First-principles data

ruthenium oxide (RuO2) [P42/mnm], Cl at a vacancy trap on the O sublattice, Cl coordination: 3 Ru + 5 O; r²SCAN (remark: run without spin, though r2SCAN would give the crystal moments); Bader charge on Cl: -0.36 e; chlorine atomic volume V from Bader partitioning: 15.4 Å^3